## Nb2O5 [Pbam], -1.5% biaxial strain in the (001) plane
PBE results
maximum distance from Nb to its first-shell neighbors: 2.098 Å
relative change in the (001) interplanar spacing: -0.402 %

## titanium niobium oxide TiNbO4 [Pmma, No. 51]
r²SCAN results
maximum distance from Nb to its first-shell neighbors: 2.072 Å

## ScNbMo2Fe2 intermetallic [Imm2, No. 44], +1% [010] uniaxial strain
PBEsol results
maximum distance from Nb to its first-shell neighbors: 3.145 Å
average lateral strain: -0.280 %

## Ge2NbSi2W [Cm, No. 8], (001) biaxial strain, ε = -2%
PBEsol results
maximum distance from Nb to its first-shell neighbors: 2.718 Å
relative change in the (001) interplanar spacing: 1.419 %

## TiNbSi4 [F222], +1.5% uniaxial strain along [001]
PBEsol results
maximum distance from Nb to its first-shell neighbors: 2.787 Å
average lateral strain: -0.267 %

## VNbO4 [Pc], +0.8% biaxial strain in the (001) plane
PBEsol results
maximum distance from Nb to its first-shell neighbors: 2.082 Å
relative change in the (001) interplanar spacing: -0.688 %

## hafnium zirconium niobium oxide Hf2ZrNbO8 [Pmm2, No. 25]
PBE results
maximum distance from Nb to its first-shell neighbors: 2.046 Å

## strontium pyroniobate (Sr2Nb2O7) [Cmc21, No. 36], (100) biaxial strain, ε = -0.5%
r²SCAN results
maximum distance from Nb to its first-shell neighbors: 2.306 Å
relative change in the (100) interplanar spacing: 0.289 %

## AlNbO4 [Cmmm], +3% uniaxial strain along [001]
LDA results
maximum distance from Nb to its first-shell neighbors: 1.990 Å
average lateral strain: -0.945 %

## NbV2In intermetallic [Ama2, No. 40], (001) biaxial strain, ε = -0.75%
PBE results
maximum distance from Nb to its first-shell neighbors: 3.105 Å
relative change in the (001) interplanar spacing: 0.896 %

## niobium molybdenum nitride Nb5MoN6 [Amm2, No. 38], +1% [010] uniaxial strain
PBE results
maximum distance from Nb to its first-shell neighbors: 2.237 Å
average lateral strain: -0.244 %

## CN5Nb2Zr4 [Pm, No. 6], (100) biaxial strain, ε = +2%
PBEsol results
maximum distance from Nb to its first-shell neighbors: 2.293 Å
relative change in the (100) interplanar spacing: -1.536 %

## titanium niobium tantalum carbide TiNb2TaC4 [P2/m, No. 10], +3% [100] uniaxial strain
r²SCAN results
maximum distance from Nb to its first-shell neighbors: 2.275 Å
average lateral strain: -0.650 %

## tantalum niobium phosphide TaNbP2 [C2, No. 5], (010) biaxial strain, ε = -0.5%
PBE results
maximum distance from Nb to its first-shell neighbors: 2.540 Å
relative change in the (010) interplanar spacing: 0.463 %

## tantalum chromium niobium carbide Ta2Cr3NbC6 [Pmmm, No. 47]
PBEsol results
maximum distance from Nb to its first-shell neighbors: 2.169 Å

## TaNb3V2C6 [C2/m], -0.8% uniaxial strain along [010]
PBEsol results
maximum distance from Nb to its first-shell neighbors: 2.263 Å
average lateral strain: 0.197 %

## NbRuCo2 intermetallic [Pmm2, No. 25], +1% [100] uniaxial strain
PBEsol results
maximum distance from Nb to its first-shell neighbors: 2.675 Å
average lateral strain: -0.352 %

## niobium platinum palladium silicide Nb2PtPdSi2 [Pmn21, No. 31]
PBEsol results
maximum distance from Nb to its first-shell neighbors: 3.440 Å

## Hf3Nb3C5 [Cm], -2% biaxial strain in the (100) plane
PBE results
maximum distance from Nb to its first-shell neighbors: 2.302 Å
relative change in the (100) interplanar spacing: 1.322 %